Computed values

Si(100)-(2×1):H with one H bonded to each Si of every dimer, band of the umbrella of CH3 bonded to O (2 modes per cell) at the reacting site after the step Si-H* + SiPh(OMe)3 → Si-SiPh(OMe)2* + MeOH, 1.2 nm² cell by rev-vdW-DF2 (remark: not checked against measurements; the product may have lower forms) → infrared intensity (per cell, field normal to the surface) 0.5 km/mol
hydroxylated α-cristobalite SiO₂(101) (single silanols, 4.9 OH/nm²), band of the Si-O stretch of O bonded to Hf and Si (mixed with the Hf-O stretch of O bonded to Hf and Si; one mode per cell) at the reacting site before the step O-HfCl3* + MeOH → O-HfCl2(OMe)* + HCl (earlier: HfCl4 binds at O-H and loses Cl as HCl), 1.6 nm² cell by PBEsol (remark: not checked against measurements; rough, from few k-points) → infrared intensity (per cell, summed over both in-plane directions) 240 km/mol
pristine amorphous InGaZnO₄, band of the Al-O stretch of O bonded to Al, Ga and Zn (mixed with the Ga-O stretch of O bonded to Al, Ga and Zn; skeletal bend at Zn bonded to five O; one mode per cell) at the reacting site before the step AlMe2* → AlMe* + Me* (earlier: AlMe3 monomer dissociates at its bond to Me), 1.2 nm² cell by PBEsol (remark: not checked against measurements; one small patch, and a learned potential made the glass; rough, from few k-points) → infrared intensity (per cell, summed over both in-plane directions) 410 km/mol